According to r²SCAN+rVV10 shifted to the HSE06 gap, Zn₂PbCs₂S₄ (space group C2/m, no. 12) has a refractive index at long wavelengths of 2.33, an electronic permittivity of 5.41, a refractive index at 589 nm of 2.46, a birefringence at long wavelengths of 0.107, a birefringence at 589 nm of 0.131 and an onset of direct absorption at 1 per μm of 3.08 eV.
According to r2SCAN, Zn₂PdRh₂NiMg₂ (space group P4̄m2, no. 115) has a bulk modulus of 146 GPa.